crystal & system & method & remark & result \\
\hline
5-layer stack of WS2 in AbA BcB AbA BaB CbC stacking & stacking order: bottom → top, anions: uppercase & r2SCAN+rVV10 & - & in-plane lattice constant held at the single-layer value 3.173 Å \\
parallel-stacked bilayer BN sliding from the Ab Bc to the Ab Ca configuration & biaxially strained by +1%, stacking written from the bottom layer up, anion sites capitalized & rev-vdW-DF2 & not checked against measurements & lattice parameter fixed to that of the isolated monolayer at the same strain 2.534 Å; change in the electrostatic potential step (top vacuum minus bottom vacuum) -280.3 mV; 2D ferroelectric polarization (half the magnitude of the out-of-plane dipole change per area on switching) 1.241 pC/m; 2D elastic tensor component C$_{11}$ of one layer 271.8 N/m; 2D elastic tensor component C$_{12}$ of one layer 52.4 N/m \\